crystal & symmetry & functional & calculated direct gap E$_{g}$,dir [eV] & observed \\
\hline
SiGe & No. 166 & HSE06 & 1.226 & - \\
wurtzite CdSe & - & revPBE & 0.613 & band gap = 1.8 eV (hexagonal) \\